Calculated properties

formula	method	remark	jump rate per path in the next-easiest direction after the easiest at 25 °C [s⁻¹]	jump rate per path in the next-easiest direction after the easiest at 100 °C [s⁻¹]	jump rate per path in the next-easiest direction after the easiest at 250 °C [s⁻¹]	jump rate per path in the next-easiest direction after the easiest at 400 °C [s⁻¹]
isolated C adatom on the clean (010) surface of NiSi (space group Pnma, shortest axis b)	transition-state theory on rev-vdW-DF2 with r2SCAN+rVV10's prefactor	the same calculation in r2SCAN+rVV10 missed its lab check on barriers; the thin slab distorts; the surface is metastable, as it has a lower form; the prefactor is assumed, and may be tenfold off	3.8e-16	2.2e-10	0.00081	3.6
Au adatom on Mo(100)	transition-state theory on RPBE with PBEsol's prefactor	the same calculation in r2SCAN+rVV10 missed its lab check on barriers	430000	9e+06	2.8e+08	1.9e+09
a single Ti adatom on bare RuAl(110)	transition-state theory on rev-vdW-DF2	the same calculation in r2SCAN+rVV10 missed its lab check on barriers	1.5e-09	3.2e-05	2.8	1500
single In atom adsorbed on bare Ge(100) in the p(2×2) asymmetric-dimer reconstruction	transition-state theory on rev-vdW-DF2 with r2SCAN+rVV10's prefactor	the same calculation in r2SCAN+rVV10 missed its lab check on barriers; the search for paths was incomplete	3.7e+06	5.5e+07	1.2e+09	6.4e+09
single W atom adsorbed on the Cu(110) surface at a biaxial tensile strain of 1.5%	transition-state theory on r2SCAN+rVV10	not checked against measurements; the adatom is metastable, as it's lower once it enters or rearranges the surface; functionals disagree on its spin	1.2e-17	9.8e-12	5.2e-05	0.28
single Mn atom adsorbed on clean GaAs(110)	transition-state theory on r2SCAN+rVV10	this method missed its lab check on barriers	2.2e-08	0.00024	10	3600
individual palladium atom on otherwise adsorbate-free W2N(001) with a tetragonal β-Mo2N-type lattice	transition-state theory on RPBE with rev-vdW-DF2's prefactor	the same calculation in r2SCAN+rVV10 missed its lab check on barriers; the surface is metastable, as it has a lower form	1.6e-10	5.4e-06	0.76	550
one Au adatom on adsorbate-free wurtzite ZnO(10-10)	transition-state theory on PBEsol with r2SCAN+rVV10's prefactor	the same calculation in r2SCAN+rVV10 missed its lab check on barriers	1200	98000	1.5e+07	2.4e+08